Formula & Symmetry & System & Method & Result \\
\hline
Ca8PtIn2 & No. 12 & - & r2SCAN+SOC & DOS within ~0.4 eV of E_F 0.671 states/eV per atom \\
LiLuTe2 & P-3m1 & (11-20) surface, 4.2 Å film & r²SCAN & valence band maximum below the vacuum level 5.95 eV \\